compound; space group; case; method; result
AgAu6Nb; C2/m, #12; -; r2SCAN; electronic density of states near the Fermi level (within about 0.2 eV) 0.423 states/eV per atom
ordered Cd0.75Hg0.25Te; Pmm2, #25; -; HSE06; V/N 35.3 Å³ per atom
MnHgBr6; C2/m, #12; -; SCAN+rVV10; formation enthalpy -0.76 eV/atom
NbTaN; Cm, #8; -; r2SCAN; V/N 13.4 Å³ per atom
Y8S3; R-3m; -; SevenNet-0 (machine-learned potential); "modulus of rigidity (Hill average) 13.47 GPa; E_Hill 37.42 GPa; elastic modulus C11 69.72 GPa; elastic modulus C12 41.16 GPa; elastic modulus C13 52.21 GPa; elastic modulus C33 89.72 GPa"
AlCuF6; P3, #143; -; PBEsol; "electronic density of states near the Fermi level (within about 0.4 eV) 0.210 states/eV per atom; spin polarization around the Fermi energy -8.77 %; highest spin moment of any atom 1.101 Bohr magnetons"
ordered In1.5Ga0.5S2Te; Cm, #8; -; PBEsol; formation enthalpy -0.41 eV/atom
Ta3Rh5; Cmmm; +2.4% biaxial strain in the (010) plane; r2SCAN; "distance from Ta to its farthest first-shell neighbor 3.019 Å; strain perpendicular to the (010) plane -2.696 %"